Simulation summary

The etch step Cl2(g) → Cl (on a further Si and a further Si) + Cl (on the site's own Si), with the surface's Si-Si parted (the first reaction of Cl2 near the Si-Si back bond of (*Si)2SiF2; once the site has reacted with 1 F2) on F-terminated Si(100)-(2×1) (one F per dimer atom) (lateral cell size: 1.18 nm²) was studied in r²SCAN+rVV10 (remark: not checked against measurements), where its adsorption energy before reaction (negative if bound) equals -0.23 eV and its reaction energy (from the separated reactants to the product) equals -1.38 eV. The reaction Ge-O-H* + SiCl4 → Ge-O-SiCl3* + HCl (next cycle's ligand exchange; following O-H* + GeCl4 → O-GeCl3* + HCl and then O-GeCl3* + H2O → O-GeCl2(OH)* + HCl and then O-GeCl2(OH)* + H2O → O-GeCl(OH)2* + HCl and then O-GeCl(OH)2* + H2O → O-Ge(OH)3* + HCl; the grafted Ge is bonded to one O of the surface) on hydroxylated α-cristobalite SiO₂(101) (single silanols, 4.9 OH/nm²) (computational cell spanning 1.63 nm^2) was studied in HSE06-D3(BJ)//r²SCAN+rVV10 with a CCSD(T) cluster correction (remark: not checked against measurements), where its adsorption energy before reaction (negative if bound) equals -0.49 eV, its reaction energy (from the separated reactants to the separated products) equals -0.59 eV, its reaction energy (from the separated reactants to the adsorbed products, before desorption) equals -0.85 eV and its desorption energy of the gaseous product equals 0.27 eV.